DFT results

formula & space group & system & experiment & theory & remark & result \\
\hline
MnP-type NiSi & Pnma & As on the Si site, 12.5% As substitution & - & DFT (PBEsol) & - & density of states within about 0.4 eV of the Fermi level 0.314 states/eV per atom \\
Mg5Cd & C2/m & neutral Cd interstitial, 36-atom cell & - & LAK & - & density of states within about 0.4 eV of the Fermi level 0.323 states/eV per atom \\
ordered Sn$_{0.5}$Ge$_{0.5}$(001) surface & Pmma & film thickness: 6.3 Å, termination: H & - & rVV10 & - & ionization potential 5.1 eV \\
YTeF & P4/nmm & - & - & DFT (PBEsol) & - & volume 20 Å³ per atom \\
MoB4 & Immm & C substituting for B, 1 in 20 & - & DFT (PBEsol) & - & substitution energy 1.8 eV \\
corundum-type In2O3 & R-3c & (0001) surface, 12.1 Å film & In2O3 (Ia-3): electron affinity = 4.5 eV & DFT (PBEsol) & - & electron affinity 5.1 eV \\
MoWC & P3m1 & - & - & DFT (PBE) & - & density of states within about 0.2 eV of the Fermi level 0.465 states/eV per atom; mean Fermi velocity 6.596 10⁵ m/s \\
ordered MgSe$_{0.75}$Te$_{0.25}$(010) surface & Cm & 6.4 Å thick & - & DFT (PBEsol) & - & mean distance to the nearest neighbour 2.546 Å; distance between the film's outermost nuclei 4.895 Å; shortest distance between two atoms 2.493 Å \\
Ta$_2$HfC$_3$ & P$\bar{3}$m1 & neutral Hf vacancy, 24-site supercell & - & r2SCAN meta-GGA & - & mean outward shift of the defect site's first shell of neighbours 0.066 Å; largest shift of a host atom 0.097 Å \\
rhombohedral AlF$_3$ & - & neutral native Al interstitial, 32-site supercell & - & DFT (PBEsol) & - & net spin moment of the cell 1 μB; largest spin moment on one atom 0.136 μB \\
PbCdLi$_2$ & Fm$\bar{3}$m & Au on the Cd site, 1-in-8 replacement & - & DFT (PBEsol) & - & lattice constant a 6.695 Å; mean distance from the doped site to its 8 nearest neighbours 2.795 Å; change in volume per atom -1.298 % \\
CdMgCl4 & C2/m & sheet, 1 layer & - & PBEsol+D3(BJ) & doubtful & hole mass (harmonic mean over directions) 1.101 m_e \\
HfSnTeS3 & Pm & - & - & PBE+D3(BJ) & - & energy of formation -0.9 eV per atom \\
lacunar spinel Nb$_4$GaSe$_8$(001) surface & - & 5.2 Å thick & - & DFT-LDA & doubtful: it includes the strain energy of another functional's geometry & surface energy 0.6 J/m² \\
ThGe$_2$ & Cmcm & - & - & DFT (PBEsol) & - & volume 23 Å³ per atom \\
GaAlO$_3$ & R$\bar{3}$ & - & - & DFT (PBEsol) & - & lattice constant a 4.886 Å; lattice constant c 13.26 Å; density 5.258 g/cm³; mean distance to the nearest neighbour 1.884 Å; shortest distance between two atoms 1.876 Å \\